According to r2SCAN+U, NiGeO3 (space group Pbca, orthorhombic) has an elastic shear modulus of 62 GPa and a Young's modulus E of 162 GPa.